DFT results

- YInN$_{2}$ [R$\bar{3}$m]: PET-OMAD-S+D3(BJ) (machine-learned potential) volume 13 Å³/atom
- ScNbO4 [P-4m2], at 5 GPa: DFT-PBE volume 11 Å³/atom
- ScAl$_{2}$N$_{3}$ [P6$_{3}$mc]: DFT-r2SCAN lowest optical phonon at the zone centre (negative if imaginary) 76.20 cm⁻¹, mean electronic relative permittivity 5.060, long-wavelength refractive index (mean over directions) 2.249, birefringence (extraordinary less ordinary index) -0.014
- HfSi4C5 [R3m]: WC calculated smallest direct gap 1.327 eV
- LiNiO6Br [P312]: DFT-PBE (remark: doubtful) hole mass (harmonic mean over directions) 5.588 m_e
- monoclinic calcium dicarbide-II: PET-OMat-S (machine-learned potential) energy relative to the I4/mmm structure -0.72 meV/atom
- Zn$_{2}$SbBr [P3m1]: DFT-PBEsol energy of formation -0.2 eV/atom
- NaO$_{3}$Cl [P2$_{1}$/m]: PBEsol+D3(BJ) (remark: doubtful: it includes the strain energy of another functional's geometry) energy of formation -0.8 eV/atom; vs experimental value: NaO3Cl (P213): formation enthalpy -365.8 kJ/mol, or -0.7583 eV/atom (298 K)
- Sr2MnFeO6 [Fm-3m]: DFT-PBE net moment 0.7 μB/atom
- K$_{2}$Be$_{2}$AsP [P$\bar{6}$m2]: PET-OMAD-S (machine-learned potential) bulk modulus 43 GPa
- ReNi$_{4}$ [I4/m]: DFT-r2SCAN (remark: doubtful: it includes the strain energy of another functional's geometry) energy of formation 0.0 eV/atom
- germanium disulphide [I$\bar{4}$2d], uniaxial strain ∥ [110]: +3%: DFT-PBE lattice constant a 5.882 Å, lattice constant c 8.950 Å, density 2.934 g/cm³, mean distance to the nearest neighbour 2.251 Å, shortest distance from Ge to its first shell of neighbours 2.251 Å, longest distance from Ge to its first shell of neighbours 2.252 Å; vs experimental value: unstrained GeS2 (II, I-42d): a = 5.48, c = 9.14 Å; unstrained GeS2 (orthorhombic, Fdd2): density 3.01 g/cm³ (298 K)
- reidite (zirconium(IV) silicate), (100)-plane biaxial strain: +2%: rigid-ion Morse (force field) energy relative to the unstrained cell 11.18 meV/atom, mean in-plane stress, positive in tension 8.546 GPa
- β-gallium mononitride, +1.5% (001) biaxial strain, out-of-plane dimension fixed: PBE+D3(BJ) mean electronic relative permittivity 6.359, long-wavelength refractive index (mean over directions) 2.522; vs experimental value: unstrained GaN (cubic, F-43m): refractive index 2.312 (extrapolated to infinite wavelength); unstrained GaN (zinc blende, F-43m): electronic permittivity 5.35 (single crystal, 300 K)
- Ba$_{2}$ZrTiO$_{6}$ [P4/mmm], uniaxial strain ∥ [001]: +4.5%: DFT-HSE06 calculated smallest direct gap 3.812 eV
- VMoS2Se2 [P-6m2], +1.6% biaxial strain in the (0001) plane: PBE+D3(BJ) lattice constant a 3.258 Å, lattice constant c 12.18 Å, density 5.471 g/cm³, mean distance to the nearest neighbour 2.449 Å, shortest distance from Se to its first shell of neighbours 2.473 Å, longest distance from Se to its first shell of neighbours 2.473 Å